Crystal & Case & Method & Remark & Stable charge across the gap of Si [e] \\
\hline
missing O atom near the Si(110) interface with nitrided SiO₂ & at a depth of 3.4 Å in amorphous SiO₂ from interface 1, 2-fold coordinated by Si & HSE06 & one site in one model; shallow levels aren't counted & 0.00 \\